First-principles data

monoclinic HfO2 (P2_1/c), complex of sulfur at the oxygen position and tantalum at the hafnium position (S_O–Ta_Hf), charge 0, spin 1/2, on the O site with 3 Hf at a mean 2.08 Å, about C1 symmetry, nucleus: Hf with 6 O at 2.04 to 2.34 Å and 1 S at 2.38 Å, 4.43 Å from the atom with the most spin | HSE06 | Voronoi spin population of the atom 0.010 electrons | local s-channel spin population (PAW-sphere projection) 0.001 electrons | spin-up minus spin-down p occupation in the atom's PAW sphere 0.001 electrons | d-orbital spin population in the atom's PAW sphere 0.007 electrons
gas-phase ligand-exchange reaction W(CH3)6 + AlCl3 → W(CH3)5Cl + Al(CH3)Cl2 | ωB97X-D3(BJ) | W–C bond distance (reacting bond, first reactant) 2.13 Å | Mayer bond order of the first reactant's reacting tungsten–carbon bond 1.09 | atomic charge of W in the first reactant from Hirshfeld population analysis 0.64 e | Al–Cl bond length (reacting bond, second reactant) 2.07 Å | Mayer bond order of the reacting Al-Cl bond in the second reactant 1.27 | Hirshfeld charge on Al in the second reactant 0.54 e
alpha-quartz SiO2, interstitial boron atom (B_i), overall spin moment 0 μB when the defect charge is -1, 1 μB when it is -2, metastable arrangement when it is -2 | DD-r2SCAN + one-dimensional multiphonon theory with HSE06 coupling (remark: the repulsion is overstated; such values missed their lab check badly, and real capture can be far faster) | direct NMP electron capture cross section, 300 K, charge state -1 1.3e-20 cm²
Mo((CH3)3CN)2(N(CH3)2)2* → Mo((CH3)3CN)2(N(CH3)2)* + N(CH3)2* on Mo(321) at an H precoverage of 7.8 nm⁻², periodic surface cell of 1.67 square nanometres | harmonic transition-state theory on optB88-vdW//rev-vdW-DF2 (remark: the same calculation in rev-vdW-DF2 missed its lab check on clean surfaces' barriers; the barrier may be far too high, as the path may not begin at the reactant's lowest pose; the saddle has no imaginary mode on a rigid slab; may be too fast, as any rise to the separated fragments isn't counted) | base-10 logarithm of the forward reaction rate constant in s⁻¹ at 200 °C 6.7 | base-10 logarithm of the forward reaction rate constant in s⁻¹ at 300 °C 7.5 | base-10 logarithm of the forward reaction rate constant in s⁻¹ at 400 °C 8.1 | common logarithm of the reaction probability per surface collision from the gas phase at 300 °C, layer blocking not included 0.0
hydroxylated monoclinic ZrO2(001), with 7.5 bridging OH per nm², band of the O-H stretch of hydrogen-bonded OH bonded to two Zr (3 modes per cell) at the reacting site before the step O-H* + SiMe3(NMe2) → O-SiMe3* + HNMe2, 1.1 nm² cell | rev-vdW-DF2 (remark: not checked against measurements) | IR intensity per cell with the field normal to the surface 11 km/mol
Re monomer on Ta(110), non-reacted adsorption configuration | PBEsol (remark: the same calculation in r2SCAN+rVV10 missed its lab check) | E_b = E_slab + E_atom − E_slab+atom 7.61 eV
amorphous gallium-zinc oxide (2:1 Ga:Zn), O atom (bonded to 2 Ga and 1 Zn at 1.85 to 1.98 Å) (the lower in coupling of 2 such), quenched sample no. 3, free of defects | r2SCAN (remark: such values missed their lab check; a learned potential made the glass) | ¹⁷O quadrupole coupling C_Q (eQV_zz/h) 3.71 MHz | electric-field-gradient (EFG) asymmetry η 0.33
S monomer on Al(100) | transition-state theory on RPBE with r2SCAN+rVV10's prefactor (remark: the same calculation in r2SCAN+rVV10 missed its lab check on barriers) | per-path rate constant for hopping in the lowest-barrier direction at 25 °C 1.9e+09 s⁻¹ | per-path rate constant for hopping in the lowest-barrier direction at 100 °C 9e+09 s⁻¹ | per-path rate constant for hopping in the lowest-barrier direction at 250 °C 5.1e+10 s⁻¹ | per-path rate constant for hopping in the lowest-barrier direction at 400 °C 1.3e+11 s⁻¹
V_O in a-In-Ga-Zn-O (In:Ga:Zn = 1:1:2) | DD-PBE0 (remark: a learned potential made the glass; not checked against measurements; in r2SCAN it would probably ionise first at most sites; a larger cell would probably lower r2SCAN's barrier at most sites) | σ(E_m,min) over sites, single vacancy hop, q = 0 0.62 eV
a single Mg adatom at a B step (with a triangular microfacet) of Ru(0001) | transition-state theory on r2SCAN+rVV10 with PBEsol's prefactor (remark: this method missed its lab check on barriers; the slab's magnetism may be an artefact) | hopping rate per path for step descent at 25 °C 23 s⁻¹ | hopping rate per path for step descent at 100 °C 3900 s⁻¹ | hopping rate per path for step descent at 250 °C 1.3e+06 s⁻¹ | hopping rate per path for step descent at 400 °C 3.4e+07 s⁻¹
F-covered monoclinic HfO2(-111), 18.3 F atoms/nm², reaction Hf* + 4 F* + 4 SiBr4(g) → Hf vacancy + HfBr4(g) + 4 SiFBr3(g) at a top Hf atom (originally bonded to 6 F; already out on the surface, 6.3 Å from its lattice site), after surface restructuring, in a cell of 1.31 nm² | HSE06-D3(BJ)//r2SCAN+rVV10 (remark: r2SCAN+rVV10 missed its lab check on which materials etch; the surface has many rebuilt forms, and lower ones may exist; the surface is metastable, as it has a lower form) | ΔE_overall per atom removed 1.26 eV
Co(CH2CHCH2)(CO)3* → Co(CH2CHCH2)(CO)2* + CO* over CoSi(100) terminated by Co and Si, N(CH3)2 precoverage 2.6 nm⁻², periodic surface cell of 1.56 square nanometres | harmonic transition-state theory on RPBE//rev-vdW-DF2 (remark: may be too fast, as any rise to the separated fragments isn't counted) | common logarithm of the reaction probability per surface collision from the gas phase at 300 °C, layer blocking not included -12.7
AlSb (F-43m) with Ge on 3.12% of the Sb sites (5.4×10²⁰ cm⁻³), periodic array of neutral dopants, at the undoped r2SCAN+rVV10 lattice, no spin-orbit coupling | r2SCAN (remark: the same calculation in HSE06 missed its lab check) | computed doping-induced band gap change between the host-like band edges -0.029 eV
clean β-Ga2O3(010) slab, surface O atom (bonded to Ga, and to W of the adsorbate; 0.7 Å above the adsorbate-free surface's top heavy atom) beside reacted WF6 (split into F5W (on Ga and O) and F (on Ga)), coverage = 0.73/nm2 | r2SCAN ΔSCF on r2SCAN+rVV10 geometries (remark: its lab check passed, but had no case like this; the surface is metastable, as it has a lower form; other products may be lower) | O 1s core ionization energy (relative to the vacuum level of the surface with no adsorbate, calibrated using one experimental peak) 537.39 eV | binding energy offset of the oxygen 1s photoemission peak from the substrate's own peak 1.05 eV | initial-state contribution to the substrate-referenced oxygen 1s binding-energy shift 1.22 eV | final-state contribution to the O 1s core-level shift relative to the substrate peak -0.17 eV
CH3CH(OH)CH3 on a clean palladium (111) surface, non-dissociative adsorption, θ = 0.95 nm⁻² | rev-vdW-DF2 (remark: the same calculation in r2SCAN+rVV10 missed its lab check) | adsorption energy (negative if bound) -0.74 eV
shorted capacitor of tetragonal (P4mm) PbZr0.5Ti0.5O3 (001) between Ru(0001) electrodes, 11 cation planes thick, ending in PbO, ordered alloy, hcp Ru strained to fit the film, single domain | r2SCAN+rVV10 (remark: the same calculation in HSE06 missed its lab check; an interface reacted) | n-type Schottky barrier with polarisation pointing away from the interface 0.78 eV | Schottky barrier for electrons Φ_Bn (P toward the contact) 1.44 eV | hole Schottky barrier height with polarization pointing away from the interface 2.01 eV | hole barrier height for polarization directed toward the interface 1.35 eV
calcium-doped tetragonal Hf0.5Zr0.5O2 (space group P42/nmc) with Ca on 6.25% of its cation sites and compensating vacancies on 3.12% of its O sites, Hf15Zr15Ca2O62 SQS supercell, one configuration, matched to the polar phase's (001) plane at 0% biaxial strain, own lowest-energy orientation | r2SCAN+rVV10 (remark: this method missed its lab check; the tetragonal cell is distorted, and is tetragonal only on average) | energy referenced to the polar Pca21 film -5.1 meV per formula unit
H/Si(110) (H-capped everywhere but the reacting site), band of the symmetric N-H stretch of NH2 bonded to Si (one mode per cell) at the reacting site after the step NH3(g) → NH2* + H* (at two bonded surface atoms (bare Si and bare Si)), slab model with a cell area of 1.3 nm² | PBEsol (remark: not checked against measurements; the product may have lower forms) | IR intensity per cell with the field normal to the surface 0.7 km/mol
cubic In2O3, complex of carbon at the oxygen position and gallium at the indium position (C_O–Ga_In), charge +3, spin 1/2, on the In site with 6 O at a mean 2.19 Å, about C1 symmetry, nucleus: In with 5 O at 2.06 to 2.17 Å, 3.53 Å from the atom with the most spin | HSE06 (remark: probably depends on the cell's size; the isotropic part lacks core polarization) | A(¹¹⁵In) principal value (smallest in magnitude) 601 MHz | ¹¹⁵In A-tensor principal component (middle in magnitude) 602 MHz | largest-magnitude principal value of the ¹¹⁵In hyperfine tensor 622 MHz
clean β-Si3N4(0001) slab, surface N atom (bonded to 2 Si, and to Si of the adsorbate; 0.2 Å below the adsorbate-free surface's top heavy atom) beside reacted SiMe3(NHSiMe3) (split into C5H16NSi2 (on N and Si) and CH3 (on Si)), coverage = 0.67/nm2 | PBEsol ΔSCF on r2SCAN+rVV10 geometries (remark: its lab check passed, but had no case like this; the surface is metastable, as it has a lower form; other products may be lower) | N 1s core ionization energy (relative to the vacuum level of the surface with no adsorbate, calibrated using one experimental peak) 403.23 eV | binding energy offset of the nitrogen 1s photoemission peak from the substrate's own peak 0.41 eV
2H-AlN, complex of boron at the aluminum position and hafnium at the aluminum position (B_Al–Hf_Al), most stable configuration of each charge state | HSE06 (remark: not checked against measurements) | V_rel (q = 0) -1.6 Å^3 | strain derivative of the formation energy in charge state 0 under tensile biaxial strain in the (001) plane -56 meV/% | rate of change of the formation energy with uniaxial-stress tensile strain along [100], q = 0, lowest value over orientations -48 meV/% | dE_f/dε for uniaxial stress ∥ [100] (ε > 0 in tension, q = 0, max. over orientations) 2 meV/%
isolated Ti atom adsorbed at the B-type ledge of Os(0001) (triangular microfacet geometry) | r2SCAN+rVV10 (remark: this method missed its lab check on metal adatoms) | E_ads(step foot) relative to the gas-phase atom (negative = exothermic) -6.415 eV
bare W(110) surface, N atom (bonded to 2 C and Si) of intact adsorbed SiH3(NiPr2), coverage = 0.88/nm2 | r2SCAN ΔSCF on r2SCAN+rVV10 geometries (remark: not checked against measurements; partly dissociated, with a bond stretched by over 18%; at best metastable, as a reacted form is lower) | ΔBE(N 1s) vs. N bonded to 2 C and Si in SiH3(NiPr2)(g) (adsorbate-free surface work function added) -0.73 eV | initial-state part of the N 1s shift (relative to N bonded to 2 C and Si in gaseous SiH3(NiPr2), after adding the adsorbate-free surface's work function) 1.29 eV | final-state (screening) part of the N 1s shift (relative to N bonded to 2 C and Si in gaseous SiH3(NiPr2), after adding the adsorbate-free surface's work function) -2.02 eV
a-InGaZnO (In:Ga:Zn = 2:1:1), O atom (bonded to 2 In and 2 Zn; 3.87 Å from the defect) at an O vacancy holding one H (charge -1; as H on metal; the missing O was bonded to 1 Ga and 2 Zn; nearest metals Zn at 1.6 Å, Ga at 1.6 Å, Zn at 2.6 Å, Zn at 2.7 Å and Zn at 3.4 Å) | r2SCAN (remark: not checked against measurements; a learned potential made the glass; it may ionize in a larger cell; metals trap two of the electrons, and in HSE06 such forms are almost never as stable as charge +1; without the cell's charged background, about 0.2 eV higher per unit of positive charge; with the core hole its sign may differ) | initial-state contribution to the O 1s binding energy shift from the average over O atoms in the defect-free film 0.03 eV | initial-state oxygen 1s core-electron binding energy minus that of the same atom without the defect 0.01 eV
Al(CH3O)F2 + CH3OH → Al(CH3O)2F + HF (gas-phase protonolysis) | r2SCAN-D4//ωB97X-D3(BJ) | enthalpy change of the reaction at 298 K 46.4 kJ mol⁻¹
BH3* → BH2* + H* on Ir(111) precovered with 1.9 hfac nm⁻², 1.61 nm² cell, hfac: hexafluoroacetylacetonate | r2SCAN+rVV10//rev-vdW-DF2 (remark: not checked against measurements) | ΔE_rxn (species adsorbed separately) 0.04 eV
corundum (Al2O3), complex of carbon at the aluminum position and carbon at the oxygen position (C_Al–C_O), charge 0, spin 1/2, about C1 symmetry, nucleus: O with 1 C at 1.36 Å and 3 Al at 1.93 to 2.23 Å, 2.36 Å from the atom with the most spin | HSE06 | principal component of A(¹⁷O) with the smallest absolute value -9.70 MHz | oxygen-17 hyperfine interaction tensor eigenvalue with the middle absolute value -11.8 MHz | principal component of A(¹⁷O) with the largest absolute value -26.1 MHz | core correction A_1c to the ¹⁷O Fermi-contact hyperfine coupling 2.79 MHz
Al substituting for Ga near the interface of Al2O3 on GaN(0001), GaN side of interface 1, the Ga-face (0001) of GaN facing Al2O3, 6.1 Å in, 4 N neighbours | HSE06 (remark: one site in one model) | net spin moment of the cell at charge 0 0.00 μ_B | nearest-neighbour distance of the Al atom (Al–N), q = 0 1.895 Å | IAO charge of the Al atom, charge state 0 1.09 e
gas-phase ligand-exchange reaction Ti(N(CH3)2)4 + SiH2Cl2 → TiH(N(CH3)2)3 + SiHCl2N(CH3)2 | PBE0-D3(BJ)//ωB97X-D3(BJ) (remark: not checked against measurements) | relative enthalpy ΔH of the singlet TS in step 1 of 2 at 298 K (separated reactants as zero) -12.4 kJ mol⁻¹
gaseous CuH(acac), name: (acetylacetonato)hydridocopper | G0W0@ωB97X-D3(BJ)//ωB97X-D3(BJ) (remark: not checked against measurements) | IE of occupied level 19, numbered from the top with degenerate levels merged 13.9 eV | IE of occupied level 20, numbered from the top with degenerate levels merged 14.1 eV | IE of occupied level 21, numbered from the top with degenerate levels merged 14.4 eV | IE of occupied level 22, numbered from the top with degenerate levels merged 14.4 eV | IE of occupied level 23, numbered from the top with degenerate levels merged 14.5 eV | IE of occupied level 24, numbered from the top with degenerate levels merged 14.8 eV
perovskite CaTiO3 with 1 La_Ca and 1 Li_Ca substitutions in 8 formula units, lowest-energy ordering sampled, stress-free Pm structure, pseudocubic axes labeled so that a ≤ b ≤ c | PBEsol on r2SCAN+rVV10 geometries (remark: not checked against measurements) | avg. O Born effective charge (BEC, aa component) -3.09 e | mean O BEC along b -3.07 e | average Born effective charge of O along the c axis -2.96 e
HfN (Fm-3m), iodine hopping between interstitial positions, lowest-energy state has I occupying a N site with that N displaced, I2 partial pressure 1 bar, assuming dilute solution and no compound | r2SCAN+rVV10 + harmonic transition-state theory on rescaled r2SCAN geometries and vibrations (remark: not checked against measurements; the lowest interstitial has a host atom off its site, which may take a high barrier to reach; the small cell strains the interstitial, raising its energy; the small cell strains the saddle, raising its energy; a lower path may have been missed; reaching this path from the most stable site may cost more) | log10 permeability in atoms/(m·s) at 100 °C -222.4 | log10 permeability in atoms/(m·s) at 400 °C -115.5 | log10 permeability in atoms/(m·s) at 800 °C -65.9